Calculated properties

r²SCAN gives AlY3O6 in R-3 a ratio of bulk modulus to shear modulus of 2.32, a longitudinal sound velocity vL of 7.21 km s⁻¹, a S-wave velocity VS of 3.77 km s⁻¹, an average sound velocity of 4.22 km s⁻¹, a Debye temperature of 533 K and a minimum lattice contribution to the thermal conductivity of 1.5 W m⁻¹ K⁻¹. r²SCAN predicts that RbK2LuV2O8 in P-3m1 has a ratio of bulk modulus to shear modulus of 1.62, a longitudinal sound velocity vL of 4.85 km s⁻¹, a S-wave velocity VS of 2.82 km s⁻¹, an average sound velocity of 3.13 km s⁻¹, a Debye temperature of 368 K and a minimum lattice contribution to the thermal conductivity of 0.91 W m⁻¹ K⁻¹. r2SCAN+rVV10 predicts that C10H10N2O4 in P21/c has a ratio of bulk modulus to shear modulus of 2.68, a longitudinal sound velocity vL of 3.46 km s⁻¹, a S-wave velocity VS of 1.73 km s⁻¹, an average sound velocity of 1.94 km s⁻¹, a Debye temperature of 269 K and a minimum lattice contribution to the thermal conductivity of 0.84 W m⁻¹ K⁻¹. r2SCAN+U gives Ni(VO)2(PO4)2·4H2O in I4/m a ratio of bulk modulus to shear modulus of 2.30, a longitudinal sound velocity vL of 6.58 km s⁻¹, a S-wave velocity VS of 3.45 km s⁻¹, an average sound velocity of 3.86 km s⁻¹, a Debye temperature of 541 K and a minimum lattice contribution to the thermal conductivity of 1.7 W m⁻¹ K⁻¹. r²SCAN gives RuNiFeNb in Pmmm (remark: metallic, and in good metals electrons carry most of the heat) a ratio of bulk modulus to shear modulus of 2.39, a longitudinal sound velocity vL of 5.95 km s⁻¹, a S-wave velocity VS of 3.08 km s⁻¹, an average sound velocity of 3.45 km s⁻¹, a Debye temperature of 433 K and a minimum lattice contribution to the thermal conductivity of 1.2 W m⁻¹ K⁻¹. r²SCAN gives YSiF7 in P2_1 a ratio of bulk modulus to shear modulus of 1.65, a longitudinal sound velocity vL of 5.95 km s⁻¹, a S-wave velocity VS of 3.44 km s⁻¹, an average sound velocity of 3.82 km s⁻¹, a Debye temperature of 492 K and a minimum lattice contribution to the thermal conductivity of 1.3 W m⁻¹ K⁻¹. r²SCAN gives Ir4YLaSi4 in P4/mmm (remark: metallic, and in good metals electrons carry most of the heat) a ratio of bulk modulus to shear modulus of 1.52, a longitudinal sound velocity vL of 5.39 km s⁻¹, a S-wave velocity VS of 3.19 km s⁻¹, an average sound velocity of 3.53 km s⁻¹, a Debye temperature of 409 K and a minimum lattice contribution to the thermal conductivity of 0.99 W m⁻¹ K⁻¹. r²SCAN gives Pb3NiTm5 in P6_3/mcm (remark: metallic, and in good metals electrons carry most of the heat) a ratio of bulk modulus to shear modulus of 1.75, a longitudinal sound velocity vL of 3.27 km s⁻¹, a S-wave velocity VS of 1.86 km s⁻¹, an average sound velocity of 2.07 km s⁻¹, a Debye temperature of 210 K and a minimum lattice contribution to the thermal conductivity of 0.45 W m⁻¹ K⁻¹. r²SCAN gives Ga2CuIrBa in P4/mmm (remark: metallic, and in good metals electrons carry most of the heat) a ratio of bulk modulus to shear modulus of 2.52, a longitudinal sound velocity vL of 4.05 km s⁻¹, a S-wave velocity VS of 2.07 km s⁻¹, an average sound velocity of 2.31 km s⁻¹, a Debye temperature of 243 K and a minimum lattice contribution to the thermal conductivity of 0.57 W m⁻¹ K⁻¹. r²SCAN predicts that BaCaTi2O6 in Amm2 has a ratio of bulk modulus to shear modulus of 1.72, a longitudinal sound velocity vL of 6.11 km s⁻¹, a S-wave velocity VS of 3.50 km s⁻¹, an average sound velocity of 3.89 km s⁻¹, a Debye temperature of 496 K and a minimum lattice contribution to the thermal conductivity of 1.3 W m⁻¹ K⁻¹. r²SCAN gives Al5Y4Sr in P4/mmm (remark: metallic, and in good metals electrons carry most of the heat) a ratio of bulk modulus to shear modulus of 1.67, a longitudinal sound velocity vL of 5.08 km s⁻¹, a S-wave velocity VS of 2.93 km s⁻¹, an average sound velocity of 3.25 km s⁻¹, a Debye temperature of 333 K and a minimum lattice contribution to the thermal conductivity of 0.72 W m⁻¹ K⁻¹. r2SCAN+rVV10 gives Al4SrSe7 in Pmn2_1 a ratio of bulk modulus to shear modulus of 2.04, a longitudinal sound velocity vL of 3.12 km s⁻¹, a S-wave velocity VS of 1.70 km s⁻¹, an average sound velocity of 1.90 km s⁻¹, a Debye temperature of 190 K and a minimum lattice contribution to the thermal conductivity of 0.41 W m⁻¹ K⁻¹. r²SCAN gives AuAg5Y6 in Cmmm (remark: metallic, and in good metals electrons carry most of the heat) a ratio of bulk modulus to shear modulus of 2.48, a longitudinal sound velocity vL of 3.97 km s⁻¹, a S-wave velocity VS of 2.03 km s⁻¹, an average sound velocity of 2.28 km s⁻¹, a Debye temperature of 236 K and a minimum lattice contribution to the thermal conductivity of 0.54 W m⁻¹ K⁻¹. r²SCAN gives Zn6CuZr2 in P-3m1 (remark: metallic, and in good metals electrons carry most of the heat) a ratio of bulk modulus to shear modulus of 3.69, a longitudinal sound velocity vL of 4.51 km s⁻¹, a S-wave velocity VS of 2.01 km s⁻¹, an average sound velocity of 2.27 km s⁻¹, a Debye temperature of 270 K and a minimum lattice contribution to the thermal conductivity of 0.76 W m⁻¹ K⁻¹. r2SCAN+rVV10 gives C7H13ClOPdS in P-1 a ratio of bulk modulus to shear modulus of 1.89, a longitudinal sound velocity vL of 3.37 km s⁻¹, a S-wave velocity VS of 1.88 km s⁻¹, an average sound velocity of 2.09 km s⁻¹, a Debye temperature of 295 K and a minimum lattice contribution to the thermal conductivity of 0.89 W m⁻¹ K⁻¹. r²SCAN gives GaRhMgSc in F-43m (remark: metallic, and in good metals electrons carry most of the heat) a ratio of bulk modulus to shear modulus of 2.64, a longitudinal sound velocity vL of 5.13 km s⁻¹, a S-wave velocity VS of 2.58 km s⁻¹, an average sound velocity of 2.89 km s⁻¹, a Debye temperature of 336 K and a minimum lattice contribution to the thermal conductivity of 0.88 W m⁻¹ K⁻¹. r²SCAN gives BaGa3Ge in I4mm (remark: metallic, and in good metals electrons carry most of the heat) a ratio of bulk modulus to shear modulus of 1.66, a longitudinal sound velocity vL of 3.98 km s⁻¹, a S-wave velocity VS of 2.30 km s⁻¹, an average sound velocity of 2.56 km s⁻¹, a Debye temperature of 269 K and a minimum lattice contribution to the thermal conductivity of 0.60 W m⁻¹ K⁻¹. r²SCAN gives Pd12NbLa3 in P4/mmm (remark: metallic, and in good metals electrons carry most of the heat) a ratio of bulk modulus to shear modulus of 2.38, a longitudinal sound velocity vL of 4.46 km s⁻¹, a S-wave velocity VS of 2.32 km s⁻¹, an average sound velocity of 2.59 km s⁻¹, a Debye temperature of 296 K and a minimum lattice contribution to the thermal conductivity of 0.75 W m⁻¹ K⁻¹. r²SCAN predicts that CuIr4Ca2Ge3 in P-4m2 (remark: metallic, and in good metals electrons carry most of the heat) has a ratio of bulk modulus to shear modulus of 3.05, a longitudinal sound velocity vL of 4.52 km s⁻¹, a S-wave velocity VS of 2.16 km s⁻¹, an average sound velocity of 2.43 km s⁻¹, a Debye temperature of 278 K and a minimum lattice contribution to the thermal conductivity of 0.73 W m⁻¹ K⁻¹. r²SCAN predicts that V4P2N in Pbam (remark: metallic, and in good metals electrons carry most of the heat) has a ratio of bulk modulus to shear modulus of 1.70, a longitudinal sound velocity vL of 8.05 km s⁻¹, a S-wave velocity VS of 4.62 km s⁻¹, an average sound velocity of 5.13 km s⁻¹, a Debye temperature of 671 K and a minimum lattice contribution to the thermal conductivity of 1.9 W m⁻¹ K⁻¹. r²SCAN predicts that Bi2O6Se in Ccce has a ratio of bulk modulus to shear modulus of 2.62, a longitudinal sound velocity vL of 4.58 km s⁻¹, a S-wave velocity VS of 2.30 km s⁻¹, an average sound velocity of 2.58 km s⁻¹, a Debye temperature of 319 K and a minimum lattice contribution to the thermal conductivity of 0.88 W m⁻¹ K⁻¹. r2SCAN+rVV10 predicts that ammonium hexachloropalladate in P2_1/c has a ratio of bulk modulus to shear modulus of 1.90, a longitudinal sound velocity vL of 3.62 km s⁻¹, a S-wave velocity VS of 2.01 km s⁻¹, an average sound velocity of 2.24 km s⁻¹, a Debye temperature of 280 K and a minimum lattice contribution to the thermal conductivity of 0.75 W m⁻¹ K⁻¹. r²SCAN gives BaAg2Si2 in I4/mmm (remark: metallic, and in good metals electrons carry most of the heat) a ratio of bulk modulus to shear modulus of 1.73, a longitudinal sound velocity vL of 4.46 km s⁻¹, a S-wave velocity VS of 2.55 km s⁻¹, an average sound velocity of 2.83 km s⁻¹, a Debye temperature of 302 K and a minimum lattice contribution to the thermal conductivity of 0.68 W m⁻¹ K⁻¹. r²SCAN predicts that ScRuZn4 in F-43m (remark: metallic, and in good metals electrons carry most of the heat) has a ratio of bulk modulus to shear modulus of 1.70, a longitudinal sound velocity vL of 5.57 km s⁻¹, a S-wave velocity VS of 3.20 km s⁻¹, an average sound velocity of 3.55 km s⁻¹, a Debye temperature of 435 K and a minimum lattice contribution to the thermal conductivity of 1.1 W m⁻¹ K⁻¹.